Relaxed structures from a DFT study of CH2 adsorbed on Al/Rh-terminated RhAl(110) precovered with 7.9 CH3 per nm²

They can include metastable forms and reference structures, such as a clean host or a free molecule. Learned potentials proposed many of the starting structures, and made any amorphous part.

A slab (Al32C9H26Rh32), relaxed in rev-vdW-DF2 with the first 32 atoms held:
99
Lattice="10.3569 0 0 -3.4523 9.7646 0 0 0 22.5" pbc="T T F"
Rh 0.863 1.221 6
Al 3.452 1.221 6
Rh 6.042 1.221 6
Al 8.631 1.221 6
Al 0 3.662 6
Rh 2.589 3.662 6
Al 5.178 3.662 6
Rh 7.768 3.662 6
Rh -0.863 6.103 6
Al 1.726 6.103 6
Rh 4.315 6.103 6
Al 6.905 6.103 6
Al -1.726 8.544 6
Rh 0.863 8.544 6
Al 3.452 8.544 6
Rh 6.042 8.544 6
Al 0 0 8.114
Rh 2.589 0 8.114
Al 5.178 0 8.114
Rh 7.768 0 8.114
Rh -0.863 2.441 8.114
Al 1.726 2.441 8.114
Rh 4.315 2.441 8.114
Al 6.905 2.441 8.114
Al -1.726 4.882 8.114
Rh 0.863 4.882 8.114
Al 3.452 4.882 8.114
Rh 6.042 4.882 8.114
Rh -2.589 7.324 8.114
Al 0 7.324 8.114
Rh 2.589 7.324 8.114
Al 5.179 7.324 8.114
Rh 0.863 1.221 10.176
Rh 6.042 1.221 10.192
Rh 2.611 3.661 10.22
Rh 7.796 3.659 10.173
Rh -0.863 6.103 10.202
Rh 4.315 6.103 10.216
Rh 0.835 8.546 10.173
Rh 6.02 8.545 10.22
Al 3.46 1.24 10.268
Al 8.623 1.202 10.268
Al 0.001 3.653 10.263
Al 5.193 3.679 10.262
Al 1.715 6.09 10.255
Al 6.915 6.115 10.255
Al 3.438 8.527 10.262
Al -1.727 8.553 10.263
Al 1.724 2.449 12.318
Al 6.97 2.504 12.268
Rh 6.085 4.957 12.303
Rh 2.545 7.249 12.303
Al 1.66 9.702 12.267
Al 6.906 9.757 12.318
Rh 2.602 0.073 12.357
Rh 9.481 2.368 12.357
Rh 4.422 2.489 12.38
Rh 0.822 4.841 12.364
Al 3.457 4.855 12.415
Al 8.622 4.869 12.388
Al 0.008 7.337 12.388
Rh -2.548 7.365 12.364
Al 5.173 7.351 12.416
Rh 4.208 9.717 12.38
C 6.042 1.22 13.612
H 5.425 0.662 14.343
H 6.657 1.778 14.344
C 3.853 3.425 14.307
C 6.924 4.577 14.305
C 1.708 7.628 14.305
C 4.778 8.781 14.307
C 2.775 0.256 14.506
C 9.308 2.184 14.506
H 3.65 4.498 14.527
C 0.879 4.654 14.518
C -2.605 7.551 14.518
H 4.98 7.707 14.527
H 7.907 4.962 14.634
H 0.725 7.243 14.634
H 6.877 3.541 14.66
H 1.755 8.664 14.661
H 3.614 0.887 14.818
H 8.468 1.554 14.817
H 3.012 2.881 14.753
H 5.619 9.324 14.753
H 1.856 0.716 14.905
H -0.13 1.724 14.905
H 4.769 3.208 14.867
H 0.949 3.622 14.872
H -0.051 5.08 14.927
H 1.72 5.222 14.921
H 6.181 5.162 14.864
H 2.45 7.043 14.864
H 6.911 6.983 14.921
H -1.675 7.125 14.927
H -2.675 8.583 14.872
H 3.862 8.998 14.867
H 9.204 3.171 14.967
H -0.573 9.035 14.967

A slab (Al32C9H26Rh32), relaxed in rev-vdW-DF2 with the first 32 atoms held:
99
Lattice="10.3569 0 0 -3.4523 9.7646 0 0 0 22.5" pbc="T T F"
Rh 0.863 1.221 6
Al 3.452 1.221 6
Rh 6.042 1.221 6
Al 8.631 1.221 6
Al 0 3.662 6
Rh 2.589 3.662 6
Al 5.178 3.662 6
Rh 7.768 3.662 6
Rh -0.863 6.103 6
Al 1.726 6.103 6
Rh 4.315 6.103 6
Al 6.905 6.103 6
Al -1.726 8.544 6
Rh 0.863 8.544 6
Al 3.452 8.544 6
Rh 6.042 8.544 6
Al 0 0 8.114
Rh 2.589 0 8.114
Al 5.178 0 8.114
Rh 7.768 0 8.114
Rh -0.863 2.441 8.114
Al 1.726 2.441 8.114
Rh 4.315 2.441 8.114
Al 6.905 2.441 8.114
Al -1.726 4.882 8.114
Rh 0.863 4.882 8.114
Al 3.452 4.882 8.114
Rh 6.042 4.882 8.114
Rh -2.589 7.324 8.114
Al 0 7.324 8.114
Rh 2.589 7.324 8.114
Al 5.179 7.324 8.114
Rh 0.87 1.216 10.184
Rh 6.043 1.221 10.201
Rh 2.602 3.656 10.231
Rh 7.781 3.672 10.181
Rh -0.889 6.12 10.178
Al 1.722 6.083 10.25
Rh 4.331 6.096 10.194
Rh 0.871 8.526 10.173
Rh 6.021 8.553 10.219
Al 3.462 1.223 10.272
Al 8.628 1.214 10.27
Al 0 3.657 10.251
Al 5.186 3.662 10.276
Al 6.905 6.111 10.262
Al 3.451 8.531 10.271
Al -1.726 8.551 10.256
Al 0.012 0.004 12.337
Rh -0.844 2.395 12.346
Al 6.959 2.505 12.297
Rh 0.841 4.842 12.29
Rh -2.564 7.341 12.348
Al 0.006 7.323 12.331
Rh 2.566 7.252 12.348
Al 1.683 9.688 12.294
Rh 2.607 0.017 12.355
Al 1.745 2.425 12.367
Rh 4.369 2.424 12.387
Al -1.701 4.889 12.377
Al 3.473 4.854 12.38
Rh 6.062 4.897 12.359
Al 5.176 7.341 12.378
Rh 4.246 9.76 12.378
C 6.121 1.164 13.656
C 3.418 3.151 14.282
C -0.02 5.266 14.262
C 5.018 8.99 14.269
H 5.599 0.505 14.38
H 6.663 1.802 14.384
C 9.179 2.451 14.488
C 6.216 4.659 14.507
C 2.623 7.07 14.511
C -2.622 7.476 14.497
H 5.224 7.923 14.48
C -0.486 9.716 14.495
H 2.436 2.739 14.584
H 3.371 4.223 14.563
H -1.054 5.011 14.557
H 0.132 6.296 14.617
H 5.92 9.507 14.626
H 3.773 0.619 14.813
H 8.771 1.501 14.837
H 8.504 3.245 14.834
H 5.994 3.636 14.83
H 4.168 2.701 14.944
H 0.622 4.599 14.854
H 7.187 4.951 14.922
H 2.046 6.216 14.872
H 6.872 6.939 14.894
H -1.717 7.016 14.91
H 3.644 6.954 14.892
H -2.651 8.508 14.852
H -0.289 8.711 14.889
H 4.18 9.252 14.926
H 2.037 0.316 14.957
H -0.203 2.613 14.968
H 5.456 5.321 14.951
H 2.2 7.986 14.953

A slab (Al32C9H26Rh32), relaxed in rev-vdW-DF2 with the first 32 atoms held:
99
Lattice="10.3569 0 0 -3.4523 9.7646 0 0 0 22.5" pbc="T T F"
Rh 0.863 1.221 6
Al 3.452 1.221 6
Rh 6.042 1.221 6
Al 8.631 1.221 6
Al 0 3.662 6
Rh 2.589 3.662 6
Al 5.178 3.662 6
Rh 7.768 3.662 6
Rh -0.863 6.103 6
Al 1.726 6.103 6
Rh 4.315 6.103 6
Al 6.905 6.103 6
Al -1.726 8.544 6
Rh 0.863 8.544 6
Al 3.452 8.544 6
Rh 6.042 8.544 6
Al 0 0 8.114
Rh 2.589 0 8.114
Al 5.178 0 8.114
Rh 7.768 0 8.114
Rh -0.863 2.441 8.114
Al 1.726 2.441 8.114
Rh 4.315 2.441 8.114
Al 6.905 2.441 8.114
Al -1.726 4.882 8.114
Rh 0.863 4.882 8.114
Al 3.452 4.882 8.114
Rh 6.042 4.882 8.114
Rh -2.589 7.324 8.114
Al 0 7.324 8.114
Rh 2.589 7.324 8.114
Al 5.179 7.324 8.114
Rh 0.871 1.216 10.184
Rh 6.043 1.221 10.201
Rh 2.602 3.656 10.232
Rh 7.78 3.672 10.181
Rh -0.889 6.12 10.178
Al 1.721 6.082 10.249
Rh 4.33 6.096 10.194
Rh 0.871 8.525 10.173
Rh 6.02 8.553 10.219
Al 3.462 1.222 10.272
Al 8.628 1.215 10.27
Al -0.001 3.656 10.251
Al 5.186 3.661 10.276
Al 6.904 6.111 10.263
Al 3.45 8.531 10.271
Al -1.727 8.55 10.255
Al 0.013 0.003 12.337
Rh -0.843 2.393 12.346
Al 6.96 2.505 12.296
Rh 0.842 4.84 12.289
Rh -2.566 7.339 12.347
Al 0.006 7.321 12.33
Rh 2.566 7.252 12.348
Al 1.683 9.687 12.293
Rh 2.606 0.013 12.354
Al 1.747 2.423 12.369
Rh 4.367 2.42 12.387
Al -1.701 4.889 12.377
Al 3.473 4.855 12.378
Rh 6.06 4.895 12.36
Al 5.176 7.341 12.378
Rh 4.246 9.76 12.378
C 6.122 1.164 13.655
C 3.409 3.131 14.283
C -0.028 5.268 14.258
C 5.015 8.988 14.269
H 5.604 0.504 14.38
H 6.662 1.805 14.381
C 9.174 2.454 14.487
C 6.199 4.66 14.509
C 2.615 7.077 14.511
C -2.629 7.471 14.497
H 5.217 7.92 14.48
C -0.481 9.699 14.493
H 2.423 2.723 14.581
H 3.367 4.202 14.569
H -1.06 5.006 14.554
H 0.116 6.299 14.611
H 5.919 9.502 14.625
H 3.786 0.591 14.814
H 8.78 1.498 14.839
H 8.486 3.238 14.83
H 5.969 3.638 14.831
H 4.152 2.671 14.946
H 0.619 4.607 14.852
H 7.171 4.946 14.927
H 2.027 6.232 14.874
H 3.634 6.949 14.893
H 6.862 6.938 14.892
H -1.727 7.006 14.911
H -2.653 8.503 14.853
H -0.294 8.69 14.883
H 4.178 9.253 14.926
H 2.047 0.306 14.957
H -0.212 2.633 14.968
H 5.442 5.326 14.951
H 2.204 7.999 14.951

A slab (Al32C9H26Rh32), relaxed in rev-vdW-DF2 with the first 32 atoms held:
99
Lattice="10.3569 0 0 -3.4523 9.7646 0 0 0 22.5" pbc="T T F"
Rh 0.863 1.221 6
Al 3.452 1.221 6
Rh 6.042 1.221 6
Al 8.631 1.221 6
Al 0 3.662 6
Rh 2.589 3.662 6
Al 5.178 3.662 6
Rh 7.768 3.662 6
Rh -0.863 6.103 6
Al 1.726 6.103 6
Rh 4.315 6.103 6
Al 6.905 6.103 6
Al -1.726 8.544 6
Rh 0.863 8.544 6
Al 3.452 8.544 6
Rh 6.042 8.544 6
Al 0 0 8.114
Rh 2.589 0 8.114
Al 5.178 0 8.114
Rh 7.768 0 8.114
Rh -0.863 2.441 8.114
Al 1.726 2.441 8.114
Rh 4.315 2.441 8.114
Al 6.905 2.441 8.114
Al -1.726 4.882 8.114
Rh 0.863 4.882 8.114
Al 3.452 4.882 8.114
Rh 6.042 4.882 8.114
Rh -2.589 7.324 8.114
Al 0 7.324 8.114
Rh 2.589 7.324 8.114
Al 5.179 7.324 8.114
Rh 0.879 1.206 10.185
Rh 6.043 1.22 10.194
Al 0.01 3.667 10.248
Rh 2.6 3.655 10.231
Rh 7.796 3.664 10.178
Rh -0.9 6.129 10.186
Al 1.725 6.092 10.248
Rh 4.334 6.093 10.185
Rh 0.87 8.517 10.178
Rh 6.004 8.571 10.221
Al 3.46 1.214 10.272
Al 8.631 1.224 10.284
Al 5.187 3.657 10.272
Al 6.897 6.112 10.262
Al -1.737 8.548 10.262
Al 3.448 8.543 10.284
Rh -0.807 2.467 12.349
Al 6.977 2.53 12.285
Rh 0.858 4.885 12.291
Rh 2.582 7.262 12.35
Al 1.666 9.667 12.285
Al 10.339 0.02 12.35
Al 1.76 2.427 12.359
Rh 4.37 2.404 12.389
Al -1.717 4.899 12.36
Al 3.477 4.855 12.36
Rh 6.046 4.891 12.356
Al -0.013 7.309 12.359
Al 5.153 7.334 12.35
Rh 7.741 7.343 12.357
Rh -0.869 9.759 12.356
Rh 7.675 0.064 12.456
C 6.019 1.238 13.628
C 3.448 3.058 14.312
C 0.07 5.44 14.279
H 5.551 0.545 14.358
H 6.519 1.905 14.361
C -0.395 2.324 14.483
C 6.259 4.635 14.499
C 2.849 6.915 14.484
C 7.525 7.5 14.5
C 4.713 9.47 14.521
C -0.558 9.648 14.499
H 2.449 2.688 14.604
H 3.465 4.125 14.603
H -0.91 5.053 14.611
H 0.111 6.493 14.613
H 3.768 0.455 14.831
H -0.111 1.324 14.835
H 0.372 3.026 14.822
H 6.014 3.621 14.832
H 2.447 5.955 14.819
H 3.886 6.985 14.838
H 5.578 8.842 14.763
H 0.828 4.902 14.863
H 7.248 4.901 14.892
H -2.005 6.924 14.935
H 6.589 7.067 14.864
H -2.75 8.528 14.863
H -0.476 8.627 14.892
H 2.008 0.345 14.957
H 8.321 0.691 14.963
H 4.165 2.553 14.971
H 9.015 2.604 14.97
H 5.526 5.315 14.957
H 2.265 7.71 14.972
H 3.823 9.016 14.959
